At the HSE06@PBE level, AlBN₂ (R3m) (-1% biaxial strain in the (0001) plane) shows a computed band gap of 4.4 eV.
According to GGA-PBEsol, VTiTaC₃ (I4mm) (+1.6% biaxial strain in the (001) plane) has an out-of-plane strain ε⊥ for the (001) orientation of -0.604 %.
At the GGA-PBEsol level, Pb₂HfZrO₆ (I4mm) shows a computed band gap of 2.1 eV.
According to HSEsol, β-Si₃N₄ (P6₃/m) (started as P63) has a computed band gap of 5.7 eV. In the lab, Si3N4 (amorphous) shows a band gap of 5.0 eV (approximate value).